First-principles data

crystal; space group; theory; remark; result; measured
rubidium cadmium arsenide (Rb4CdAs2); R-3m, #166; r²SCAN+rVV10; -; "density 3.41 g/cm³; energy above competing phases -43 meV/atom; cohesive energy 2.05 eV/atom"; -
SeI3Cl; I-43m, #217; r²SCAN+D4; -; volume 36.2 Å³ per atom; -
Cu3Zn(OH)6Cl2; R-3m; r2SCAN meta-GGA; the magnetic order is undecided; magnetic moment 0.00 μB per atom; -
KMnF4; R-3; DFT (PBE); -; "largest atomic moment 3.11 μB; magnetisation 0.47 T; lead of parallel spins over the best other order 11.4 meV per magnetic atom"; KMnF4 (phase not stated): ordered moment 2.83 μB (for Mn, 1.5 K, neutron powder diffraction)
CsSO3F; Cc; HSE06 hybrid DFT; -; "calculated least direct gap 7.16 eV; density 3.25 g/cm³; energy above competing phases -113 meV/atom"; -
WOCl4; I4; r2SCAN meta-GGA; -; "density 3.75 g/cm³; energy above competing phases -32 meV/atom; cohesive energy 4.06 eV/atom"; density 3.95 g/cm³ (tetragonal)
sodium nickel oxide (Na2NiO2); Immm, #71; the learned potential PET-OMATPES; -; height above the crystal of the lowest other structure found, as a learned potential alone relaxes both -6 meV per atom; -
MgHfS3; Fddd; HSE06 hybrid DFT; -; calculated least direct gap 2.48 eV; -
Pd-Pt-Ag compound Pd2PtAg; R-3m, #166; r2SCAN meta-GGA; -; "density 13.83 g/cm³; states at Fermi level 1.327 per eV per atom"; -
lithium manganese oxide (Li5MnO6); C2/m, #12; r²SCAN+U; -; calculated band gap 0.00 eV; -
MnP2O6; C2, #5; DFT (PBE); -; "largest atomic moment 3.95 μB; magnetisation 0.00 T; lead of parallel spins over the best other order -6 meV per magnetic atom"; -
LiNi2TeO6; P1; r2SCAN meta-GGA; -; formation energy -1.32 eV per atom; -